First-principles data

Formula & Space group & System & Theory & Remark & Isotropic HFCC for ¹³C [MHz] & Axial component b of the carbon-13 hyperfine tensor (A∥ = a + 2b) [MHz] & Spin-up minus spin-down electron count in the atom's Voronoi cell [electrons] \\
\hline
carbon & Fd-3m, #227 & Be-C pair (Be_C–C_i), charge -1, spin 1/2, about C1 symmetry, nucleus: C with 4 C at 1.49 to 1.56 Å, 2.17 Å from the atom with the most spin & DD-PBE0 on HSE06 geometries & this charge is never the stable one & 40.9 & 4.10 & 0.034 \\
4H-SiC & P63mc & Mg on Si's site next to S on C's site, 4H polytype, charge +1, spin 1/2, on the quasi-cubic site of C and the quasi-cubic site of Si, about C1 symmetry, nucleus: C with 3 Si at 1.85 to 1.87 Å and 1 Mg at 2.10 Å, with the most spin & PBEsol on HSE06 geometries & - & 23.3 & 29.4 & 0.309 \\